Simulation summary

PBE run on PbSnO2Se (I4mm) finished: electronic DOS in a window of about ±0.2 eV centered on the Fermi energy = 0.461 states/eV per atom
LDA run on intermetallic MnNi2Zn (Pmmm) finished: electronic DOS in a window of about ±0.2 eV centered on the Fermi energy = 0.472 states/eV per atom, average band velocity magnitude at EF = 4.189 10⁵ m/s, spin polarization ratio near the Fermi energy = 3.67 %, maximum local spin moment = 3.226 μ_B
PBE run on ordered Hf0.25Ti0.75N (C2/m), -3% biaxial (100) strain at constant perpendicular cell length finished: electronic DOS in a window of about ±0.2 eV centered on the Fermi energy = 0.388 states/eV per atom, total energy per atom referenced to zero strain = 38.48 meV atom⁻¹, average in-plane stress (tensile positive) = -21.44 GPa
PBE run on intermetallic Co4InTl (P-6m2), at p = 4 GPa finished: electronic DOS in a window of about ±0.2 eV centered on the Fermi energy = 1.723 states/eV per atom, spin polarization ratio near the Fermi energy = -67.49 %, maximum local spin moment = 1.424 μ_B
r2SCAN run on Pd3IrPt2Ge3 (Pm), +3% biaxial strain in the (010) plane finished: electronic DOS in a window of about ±0.2 eV centered on the Fermi energy = 0.351 states/eV per atom, average in-plane stress (tensile positive) = 3.912 GPa
PW91 run on rocksalt indium mononitride (Fm-3m), (001) plane strained biaxially by +0.8% (remark: doubtful) finished: electronic DOS in a window of about ±0.2 eV centered on the Fermi energy = 0.018 states/eV per atom
PBE run on TaNbAsP (P3m1), +3.6% shear strain between [11-20] and [0001] finished: electronic DOS in a window of about ±0.2 eV centered on the Fermi energy = 0.196 states/eV per atom, total energy per atom referenced to zero strain = 12.26 meV atom⁻¹, τ = 6.470 GPa
revPBE run on hcp elemental rhodium finished: electronic DOS in a window of about ±0.2 eV centered on the Fermi energy = 1.761 states/eV per atom, average band velocity magnitude at EF = 3.832 10⁵ m/s
LAK run on HfZrTiN3 (hafnium zirconium titanium nitride) (P3m1), under uniaxial strain of +0.5% in the [0001] direction finished: electronic DOS in a window of about ±0.2 eV centered on the Fermi energy = 0.346 states/eV per atom
r2SCAN run on silicon(IV) sulfide (SiS2) (P6_3/mmc) finished: electronic DOS in a window of about ±0.2 eV centered on the Fermi energy = 0.089 states/eV per atom
PBEsol+D3(BJ) run on Ca2LaCP (P4mm) finished: electronic DOS in a window of about ±0.2 eV centered on the Fermi energy = 0.160 states/eV per atom
LAK run on CaGa2H2 (calcium gallium hydride) (P-3m1), fixed BaGa2H2 cell finished: electronic DOS in a window of about ±0.2 eV centered on the Fermi energy = 0.041 states/eV per atom